Simulation summary

We ran r2SCAN+rVV10 on the reaction Hf(NMe2)4 → C8H23HfN4* + H* (by C-H scission; Hf(NMe2)4 = tetrakis(dimethylamido)hafnium) at a full inhibitor layer of C6H6 (bound by C6H6 → C6H6*; 2.5 per nm²) on bare Ru(0001) (1.57 nm² cell) (remark: includes a rearrangement of the surface; the inhibitors move aside, over an unknown barrier) and found that its Bader charge of the reacting C atom at the transition state is 0.34 e and its Bader charge of the reacting H atom at the transition state is -0.14 e.